DFT results

Ti$_2$InN MAX phase, point defect Hf$_{\mathrm{In}}$, 12.5% Hf
functional: AM05
DOS near E$_F$ (about ±0.4 eV): 0.607 states/eV per atom

ZrCd in P4/nmm, No. 129
functional: GGA-PBEsol
enthalpy of formation: -0.15 eV per atom

Rh$_3$NiZn$_4$ in P4/mmm, No. 123
functional: GGA-PBEsol
incompressibility: 193 GPa

LuF$_3$ in Pm-3m, No. 221, point defect H$_{\mathrm{i}}$ (q = 0), 32-atom cell
functional: r2SCAN meta-GGA
net spin magnetic moment per cell: 1 Bohr magnetons

V3Ru4Zn in R-3m, (11-20) surface, 10.5 Å film
functional: r2SCAN meta-GGA
average nearest-neighbour interatomic distance: 2.482 Å
height difference between the highest and lowest nuclei in the film: 8.938 Å
min. internuclear distance: 2.396 Å

ordered CdS$_{0.6}$Te$_{0.4}$ in R3m, No. 160
functional: HSE06 hybrid DFT
calculated width of the largest electronic gap close to E$_F$: 0.697 eV
calculated electronic gap between occupied and empty levels: 0.697 eV
measured: CdS0.6Te0.4 (alloy): optical gap 1.54 eV (film, direct allowed transition, Tauc plot)

HfIrCuAl(110) surface in F-43m, No. 216, 6.6 Å film
functional: GGA-PBEsol
workfunction: 4.18 eV

Nb$_4$Co$_5$Sb$_5$ in I-4, No. 82, point defect V$_{\mathrm{Co}}$ (q = 0) (7-fold site), 28-atom cell, from the pure elements
functional: HSE06 hybrid DFT
remark: doubtful: it includes the strain energy of another functional's geometry
formation energy: 2.07 eV

ordered Ba$_{0.5}$Sr$_{0.5}$Zn in P4/mmm, No. 123, point defect H$_{\mathrm{i}}$ (q = 0), 32-atom cell, from the pure elements
functional: HSE06 hybrid DFT
remark: doubtful: it includes the strain energy of another functional's geometry
formation energy: -0.35 eV

TiNb$_3$C$_2$N$_2$ in I4/mmm, No. 139
functional: PET-OMat-S (machine-learned potential)
volume per atom: 10.9 Å3/atom

Si7C3 in Cm, Bi substituting for Si (site 4 of 7), 1 in 21
functional: GGA-PBEsol
DOS near E$_F$ (about ±0.4 eV): 0.115 states/eV per atom

MnAl(100) surface in Pmma, No. 51, 14.9 Å film
functional: HSE06 hybrid DFT
DOS near E$_F$ (about ±0.2 eV): 0.393 states/eV per atom
degree of spin polarisation around E$_F$: -28.26 %
maximum site-projected spin moment: 3.901 Bohr magnetons

Nb$_4$AlC$_2$As in P-6m2, No. 187, point defect Al$_{\mathrm{i}}$ (q = 0), 32-atom cell, from the pure elements
functional: r2SCAN meta-GGA
formation energy: 0.85 eV

VCo$_2$NiSi$_5$(100) surface in Imm2, No. 44, 7.5 Å film
functional: r2SCAN meta-GGA
calculated E$_g$: 0.00 eV

BaRh2Zn in R-3m
functional: r²SCAN+SOC
volume per atom: 23.5 Å3/atom

Ti5Pt5Ge3Si2 in R3m, Au substituting for Pt (site 2 of 5), 20% Au
functional: HSE06 hybrid DFT
remark: doubtful: the moment doesn't fit the electron count, so bands are partly filled on this k-mesh
calculated electronic gap between occupied and empty levels: 0.000 eV
net spin magnetic moment per cell: 0.875 Bohr magnetons
maximum site-projected spin moment: 0.822 Bohr magnetons

LaPd$_2$GeSb in Cmme, No. 67, point defect Si$_{\mathrm{Ge}}$, 1 in 6
functional: PET-MAD-S 1.6 (machine-learned potential)
substitution energy: -0.15 eV

MoPt in P4/mmm, (101) surface, 6.8 Å film
functional: r²SCAN+SOC
E$_{surf}$: 2.39 J/m^2

SiC in P3m1, No. 156, point defect Rh$_{\mathrm{Si}}$ (site 5 of 5), 1 in 20
functional: PET-OMat-S+D3(BJ) (machine-learned potential)
substitution energy: 4.22 eV

NbBr$_2$I$_2$ in Immm, No. 71, point defect Se$_{\mathrm{I}}$ (site 1 of 2), 1 in 16
functional: HSE06+SOC
calculated width of the largest electronic gap close to E$_F$: 1.324 eV
calculated electronic gap between occupied and empty levels: 1.324 eV
net spin magnetic moment per cell: 0.996 Bohr magnetons
maximum site-projected spin moment: 0.404 Bohr magnetons
maximum absolute local orbital moment: 0.008 Bohr magnetons

Bi$_3$SbW$_2$O$_{12}$ in Cm, No. 8
functional: GGA-PBEsol
remark: doubtful
orientationally averaged effective hole mass (harmonic average): 3.328 m_0

Pb7S3Se2Te2 in P1, Sb substituting for Se (site 2 of 2), 1 in 4
functional: GGA-PBEsol
a: 4.305 Å
b: 9.710 Å
length of lattice vector c: 10.62 Å
average nearest-neighbor distance at the 6-coordinate dopant site: 3.068 Å
relative change in volume per atom: 0.400 %

Y2TeSe in P4mm, (110) surface, 14.5 Å film
functional: HSE06 hybrid DFT
DOS near E$_F$ (about ±0.2 eV): 0.412 states/eV per atom

MoP in P-6m2, No. 187, point defect F$_{\mathrm{P}}$, 25% F
functional: TM
DOS near E$_F$ (about ±0.4 eV): 0.524 states/eV per atom